Simulation summary

Compound, Symmetry, Case, Theory, DOS within ~0.4 eV of EF [states/eV per atom]
Ag2Cu2Al, P3m1, "Au substituting for Cu (site 4 of 4), 25% Au", r2SCAN, 0.275
Cr₂RhN, P-6m2, -, BEEF-vdW, 0.922